Simulation summary

Crystal; Symmetry; System; Functional; Remark; Result
monoclinic SnSSe; No. 15; 2D form, 3 layers; HSE06+D3; -; conduction band minimum below the vacuum level 5.0 eV
tetragonal AgCu5; No. 123; neutral Cu-on-Ag antisite defect, 54-atom cell; r²SCAN+D4; -; mean density of states in a window of roughly ±0.4 eV centred on EF 0.279 states/eV per atom
tetragonal Ba4Mg5La; No. 123; neutral interstitial H atom, 40-atom cell; r²SCAN+D4; -; mean density of states in a window of roughly ±0.4 eV centred on EF 0.910 states/eV per atom
CaMgS2; -; slab model of the (001) surface, about 8 Å thick (on the ordered crystal's own axes), with Cd for the outermost Mg; HSE; -; conduction band minimum below the vacuum level 2.4 eV
Nb3WCr8; P3m1; Zr substituting for Nb (next to 12 Cr, 3 Nb and 1 W), 1 in 9; r²SCAN+rVV10; doubtful: it includes the strain energy of another functional's geometry; ΔE_sub 0.1 eV
Zn4Se3Te; I-42m; -; GGA-PBEsol; -; B0 62 GPa
trigonal Co5NiCu4; No. 156; -; PET-OMat-S (machine-learned potential); -; "C44 53.46 GPa; ν_VRH 0.316"
monoclinic CsClF2(010) slab; No. 12; 12.1 Å film; r²SCAN; -; computed energy band gap 3.8 eV
Ruddlesden-Popper Ba2SnO4; No. 139; Ni substituting for Sn, 1 in 5; r²SCAN; -; "cell parameter a 4.113 Å; unit-cell edge length c 13.26 Å; average of the 6 shortest interatomic distances from the doping site 1.950 Å; volume change per atom -2.566 %"
tetragonal Sc4Ru3Co; No. 139; -; GGA-PBEsol; -; "mean density of states in a window of roughly ±0.2 eV centred on EF 0.838 states/eV per atom; shear modulus (VRH average) 61.84 GPa; Young's modulus (Voigt–Reuss–Hill average) 163.1 GPa; C11 229.1 GPa; C12 123.9 GPa; C13 96.29 GPa"
Mg2ZnO3; -; slab model of the (001) surface, about 13 Å thick ({100} on the underlying cubic axes), with Hg for the outermost Zn; HLE17; -; E_vac − E_VBM 4.2 eV
tetragonal Tl2ZnSiTe4(100) slab; No. 121; 4.2 Å film; HSE; -; "mean NN distance 2.775 Å; film thickness measured between the outermost atomic centers 2.745 Å; shortest nearest-neighbor distance 2.528 Å"
tetragonal Sc4Rh3Cu(110) slab; No. 123; 4.5 Å film; r²SCAN; -; E_surf 1.5 J m⁻²
orthorhombic IrSn2Pb2; No. 30; -; r²SCAN; -; "589 nm reflectivity 61.02 %; n(193 nm) 0.813; extinction coefficient at 193 nm 2.218"
tetragonal La2CoPdC; No. 123; -; HSE; -; B0 102 GPa
Ba5Ag; P4/mmm; Pt substituting for Ag, 1 in 4; vdW-DF-C09; doubtful: it includes the strain energy of another functional's geometry; ΔE_sub -1.3 eV
monoclinic Ca3Ni7B2; No. 12; Ag substituting for Ni (12-fold site), 1 in 21; r²SCAN; -; "cell parameter a 8.907 Å; lattice constant b 5.125 Å; unit-cell edge length c 7.687 Å; average of the 2 shortest interatomic distances from the doping site 2.281 Å; volume change per atom 2.008 %"
orthorhombic CdZnSeTe; No. 24; Hg substituting for Zn, 1 in 8; r²SCAN; -; "cell parameter a 6.172 Å; lattice constant b 6.182 Å; unit-cell edge length c 12.16 Å; average of the 4 shortest interatomic distances from the doping site 2.740 Å; volume change per atom 1.521 %"
tetragonal TaRuAu(110) slab; No. 107; 11.7 Å film; HSE; doubtful: it includes the strain energy of another functional's geometry; E_surf 2.2 J m⁻²
BaIr2Sn2; I4/mmm; (100) surface, 8.9 Å film; r²SCAN; -; mean density of states in a window of roughly ±0.2 eV centred on EF 0.495 states/eV per atom
CoNi3; P4/mmm; (110) surface, 6.9 Å film; PET-OMat-S (machine-learned potential); -; E_surf 2.5 J m⁻²
1T-TiS2; P-3m1; V substituting for Ti, 1 in 9; PBEsol+DMFT; -; "long-time d-shell moment in the paramagnet (maximum over sites) 1.430 Bohr magnetons; largest instantaneous d-shell moment m_inst 2.150 Bohr magnetons"
rhombohedral CoNiCu3; No. 160; -; HSE; -; computed energy band gap 0.0 eV
orthorhombic BaRu2Ge2(010) slab; No. 70; 15.7 Å film; GAM; doubtful: it includes the strain energy of another functional's geometry; E_surf 1.2 J m⁻²